When Al on Si's site next to Hf on Si's site in alpha-quartz SiO2 [P3221] (charge 0, spin 1/2, about C1 symmetry, nucleus: Si with 4 O at 1.60 to 1.62 Å, 5.46 Å from the atom with the most spin) is calculated with hybrid DFT (HSE06) (remark: HSE06, which gave the structure, may spread the hole too far), the net spin within the atom's Voronoi cell is 0.000 electrons.
When a polar Pca2_1 ZrO$_2$(001) slab between the Ti faces of two TiN(111) electrodes shorted together (8 cation planes thick, rock-salt TiN strained to fit the film, abrupt single-domain model, polarization counted from cubic fluorite, with 1/2 O removed and 1/2 N added for each outermost cation at its top interface) is calculated with RPBE on r²SCAN+rVV10 geometries (remark: not checked against measurements; a band edge is near the Fermi level in r2SCAN+rVV10, so carriers may spill into the film; electrons in the film probably pin an interface's barrier; such voltages were far off in lab checks, mostly with the wrong sign), the internal bias voltage at zero displacement field (top minus bottom electron barrier height) is 0.03 V.
When the reaction SiH4(g) → SiH3* + H* (dissociative adsorption; SiH3 goes to the Al atom and H to the N atom) at two top atoms that face each other across a trough (bare Al and bare N) on bare AlN(10-10) (surface cell area 1.23 nm²) is calculated with transition-state theory on HSE06-D3(BJ)//r²SCAN+rVV10 (remark: r2SCAN+rVV10 missed its lab check on barriers), the log10 of the reaction rate per free site in s⁻¹ from the gas at 1 Torr and 1100 °C is 3.8, the log10 of the reaction rate per free site in s⁻¹ from the gas at 1 Torr and 1350 °C is 3.8, the log10 of the reaction rate per free site in s⁻¹ from the gas at 1 Torr and 1600 °C is 3.9, the base-10 logarithm of the rate constant (s⁻¹) at 1100 °C, with the adsorbed state as the initial state is 10.6, the base-10 logarithm of the rate constant (s⁻¹) at 1350 °C, with the adsorbed state as the initial state is 10.9 and the base-10 logarithm of the rate constant (s⁻¹) at 1600 °C, with the adsorbed state as the initial state is 11.1.
When Co on Al's site in Ga3AlP4 [P-43m] (an ordered alloy) is calculated with r²SCAN with HSE06 band edges (remark: such peaks were too low in GaN; this method missed its lab check on levels), the luminescence band maximum for radiative capture of an electron by the defect with charge 0 is 1.40 eV.